formula  system  functional  remark  result
gas-phase reaction Ag(mmp) → Ag + mmp  mmp: 1-methoxy-2-methyl-2-propoxo  a collision-limit estimate on r²SCAN-D4//PBE0-D3(BJ)  not checked against measurements  log10 of an upper bound on the high-pressure rate constant in s⁻¹ (200 °C) -4.2; log10 of an upper bound on the high-pressure rate constant in s⁻¹ (300 °C) -0.5; log10 of an upper bound on the high-pressure rate constant in s⁻¹ (400 °C) 2.0
gas-phase reaction [InH2(vinyl)]2 → 2 InH2(vinyl)  -  a collision-limit estimate on r²SCAN-D4//PBE0-D3(BJ)  not checked against measurements  log10 of an upper bound on the high-pressure rate constant in s⁻¹ (200 °C) 8.7; log10 of an upper bound on the high-pressure rate constant in s⁻¹ (300 °C) 10.6; log10 of an upper bound on the high-pressure rate constant in s⁻¹ (400 °C) 11.9
the gas-phase reaction B(NMe2)2(OH) → B(NMe2)(OH) + NMe2  -  a collision-limit estimate on PBE0-D3(BJ)  not checked against measurements  log10 of an upper bound on the high-pressure rate constant in s⁻¹ (200 °C) -28.2; log10 of an upper bound on the high-pressure rate constant in s⁻¹ (300 °C) -19.8; log10 of an upper bound on the high-pressure rate constant in s⁻¹ (400 °C) -13.9
gas-phase reaction MoF5(OiPr) → MoF5 + OiPr  -  a collision-limit estimate on ωB97M(2)//PBE0-D3(BJ)  not checked against measurements  log10 of an upper bound on the high-pressure rate constant in s⁻¹ (200 °C) -11.9; log10 of an upper bound on the high-pressure rate constant in s⁻¹ (300 °C) -6.3; log10 of an upper bound on the high-pressure rate constant in s⁻¹ (400 °C) -2.4
the gas-phase reaction YHCl2 → YCl2 + H  -  a collision-limit estimate on ωB97M(2)//PBE0-D3(BJ)  not checked against measurements  log10 of an upper bound on the high-pressure rate constant in s⁻¹ (200 °C) -15.8; log10 of an upper bound on the high-pressure rate constant in s⁻¹ (300 °C) -10.2; log10 of an upper bound on the high-pressure rate constant in s⁻¹ (400 °C) -6.3
gas-phase reaction Ge(CH2tBu)Cl3 → GeCl3 + CH2tBu  -  a collision-limit estimate on ωB97M(2)//PBE0-D3(BJ)  not checked against measurements  log10 of an upper bound on the high-pressure rate constant in s⁻¹ (200 °C) -16.2; log10 of an upper bound on the high-pressure rate constant in s⁻¹ (300 °C) -9.8; log10 of an upper bound on the high-pressure rate constant in s⁻¹ (400 °C) -5.3
gas-phase reaction [AlEt3]2 → 2 AlEt3  -  a collision-limit estimate on CCSD(T)//PBE0-D3(BJ)  not checked against measurements; at the collision or kT/h limit  log10 of an upper bound on the high-pressure rate constant in s⁻¹ (400 °C) 13.1
gas-phase reaction MoOCl4 → MoOCl3 + Cl  -  a collision-limit estimate on PBE0-D3(BJ)  not checked against measurements  log10 of an upper bound on the high-pressure rate constant in s⁻¹ (200 °C) -4.1; log10 of an upper bound on the high-pressure rate constant in s⁻¹ (300 °C) -0.3; log10 of an upper bound on the high-pressure rate constant in s⁻¹ (400 °C) 2.4
gas-phase reaction MnCp(CO)2(SMe2) → MnCp(CO)(SMe2) + CO  -  a collision-limit estimate on ωB97M(2)//PBE0-D3(BJ)  not checked against measurements; far from the other functionals  log10 of an upper bound on the high-pressure rate constant in s⁻¹ (200 °C) -11.9; log10 of an upper bound on the high-pressure rate constant in s⁻¹ (300 °C) -6.5; log10 of an upper bound on the high-pressure rate constant in s⁻¹ (400 °C) -2.6
gas-phase reaction AsH2Ph → AsH2 + Ph  -  a collision-limit estimate on ωB97M(2)//PBE0-D3(BJ)  not checked against measurements  log10 of an upper bound on the high-pressure rate constant in s⁻¹ (200 °C) -16.4; log10 of an upper bound on the high-pressure rate constant in s⁻¹ (300 °C) -10.4; log10 of an upper bound on the high-pressure rate constant in s⁻¹ (400 °C) -6.1
gas-phase reaction Rh(allyl)(C2H4)2 → Rh(C2H4)2 + allyl  -  a collision-limit estimate on ωB97M-V//PBE0-D3(BJ)  not checked against measurements; unsure, as CCSD(T) disagrees  log10 of an upper bound on the high-pressure rate constant in s⁻¹ (200 °C) -7.9; log10 of an upper bound on the high-pressure rate constant in s⁻¹ (300 °C) -3.2; log10 of an upper bound on the high-pressure rate constant in s⁻¹ (400 °C) 0.2
the gas-phase reaction TiCl4(OH2) → TiCl4 + H2O  -  a collision-limit estimate on ωB97M-V//PBE0-D3(BJ)  not checked against measurements  log10 of an upper bound on the high-pressure rate constant in s⁻¹ (200 °C) 12.9
gas-phase reaction MoCl5(NHMe) → MoCl5 + NHMe  -  a collision-limit estimate on ωB97M(2)//PBE0-D3(BJ)  not checked against measurements  log10 of an upper bound on the high-pressure rate constant in s⁻¹ (200 °C) 0.5; log10 of an upper bound on the high-pressure rate constant in s⁻¹ (300 °C) 3.7; log10 of an upper bound on the high-pressure rate constant in s⁻¹ (400 °C) 6.0
gas-phase reaction NbBr4 → NbBr3 + Br  -  a collision-limit estimate on ωB97M(2)//PBE0-D3(BJ)  not checked against measurements  log10 of an upper bound on the high-pressure rate constant in s⁻¹ (200 °C) -20.2; log10 of an upper bound on the high-pressure rate constant in s⁻¹ (300 °C) -13.6; log10 of an upper bound on the high-pressure rate constant in s⁻¹ (400 °C) -9.0
gas-phase reaction Zn(acac)2(py) → Zn(acac)2 + pyridine  acac: acetylacetonato, py: pyridine  a collision-limit estimate on r²SCAN-D4//PBE0-D3(BJ)  not checked against measurements  log10 of an upper bound on the high-pressure rate constant in s⁻¹ (200 °C) 13.0
gas-phase reaction SnCl3(OSiH3) → SnCl2(OSiH3) + Cl  -  a collision-limit estimate on CCSD(T)//PBE0-D3(BJ)  not checked against measurements  log10 of an upper bound on the high-pressure rate constant in s⁻¹ (200 °C) -21.5; log10 of an upper bound on the high-pressure rate constant in s⁻¹ (300 °C) -14.7; log10 of an upper bound on the high-pressure rate constant in s⁻¹ (400 °C) -10.0
the gas-phase reaction GaF3(OMe2) → GaF3 + Me2O  -  a collision-limit estimate on PBE0-D3(BJ)  not checked against measurements  log10 of an upper bound on the high-pressure rate constant in s⁻¹ (200 °C) 4.5; log10 of an upper bound on the high-pressure rate constant in s⁻¹ (300 °C) 6.7; log10 of an upper bound on the high-pressure rate constant in s⁻¹ (400 °C) 8.3
gas-phase reaction RhCl → Rh + Cl  -  a collision-limit estimate on r²SCAN-D4//PBE0-D3(BJ)  not checked against measurements; spin-orbit coupling is treated only roughly; a ground state's spin is unsure  log10 of an upper bound on the high-pressure rate constant in s⁻¹ (200 °C) -28.0; log10 of an upper bound on the high-pressure rate constant in s⁻¹ (300 °C) -20.6; log10 of an upper bound on the high-pressure rate constant in s⁻¹ (400 °C) -15.3
gas-phase reaction AlH2(SiH3) → AlH2 + SiH3  -  a collision-limit estimate on ωB97M(2)//PBE0-D3(BJ)  not checked against measurements  log10 of an upper bound on the high-pressure rate constant in s⁻¹ (200 °C) -15.4; log10 of an upper bound on the high-pressure rate constant in s⁻¹ (300 °C) -9.9; log10 of an upper bound on the high-pressure rate constant in s⁻¹ (400 °C) -5.9
the gas-phase reaction Ir(iPr-amd)(C2H4)2 → Ir(C2H4)2 + iPr-amd  iPr-amd: N,N'-diisopropylacetamidinato  a collision-limit estimate on PBE0-D3(BJ)  not checked against measurements  log10 of an upper bound on the high-pressure rate constant in s⁻¹ (200 °C) -14.8; log10 of an upper bound on the high-pressure rate constant in s⁻¹ (300 °C) -8.5; log10 of an upper bound on the high-pressure rate constant in s⁻¹ (400 °C) -4.1
the gas-phase reaction Pd(PMe3)3 → Pd(PMe3)2 + PMe3  -  a collision-limit estimate on ωB97M-V//PBE0-D3(BJ)  not checked against measurements  log10 of an upper bound on the high-pressure rate constant in s⁻¹ (200 °C) 9.0; log10 of an upper bound on the high-pressure rate constant in s⁻¹ (300 °C) 10.5; log10 of an upper bound on the high-pressure rate constant in s⁻¹ (400 °C) 11.6
gas-phase reaction ReCp(CO)2(py) → ReCp(CO)2 + pyridine  py: pyridine  a collision-limit estimate on ωB97M(2)//PBE0-D3(BJ)  not checked against measurements  log10 of an upper bound on the high-pressure rate constant in s⁻¹ (200 °C) -3.3; log10 of an upper bound on the high-pressure rate constant in s⁻¹ (300 °C) 0.6; log10 of an upper bound on the high-pressure rate constant in s⁻¹ (400 °C) 3.3
gas-phase reaction Si(iBu)Cl3 → SiCl3 + iBu  -  a collision-limit estimate on ωB97M(2)//PBE0-D3(BJ)  not checked against measurements  log10 of an upper bound on the high-pressure rate constant in s⁻¹ (200 °C) -22.8; log10 of an upper bound on the high-pressure rate constant in s⁻¹ (300 °C) -15.3; log10 of an upper bound on the high-pressure rate constant in s⁻¹ (400 °C) -10.0
gas-phase reaction GaH2(OEt) → GaH(OEt) + H  -  a collision-limit estimate on CCSD(T)//PBE0-D3(BJ)  not checked against measurements  log10 of an upper bound on the high-pressure rate constant in s⁻¹ (200 °C) -20.5; log10 of an upper bound on the high-pressure rate constant in s⁻¹ (300 °C) -14.0; log10 of an upper bound on the high-pressure rate constant in s⁻¹ (400 °C) -9.4